[r²SCAN] Zn2Mg2STe3 [Pmm2, No. 25], +1% uniaxial strain along [100]: lowest optical phonon at the zone centre (negative if imaginary) = 49.63 cm⁻¹, mean electronic relative permittivity = 5.974, long-wavelength refractive index (mean over directions) = 2.444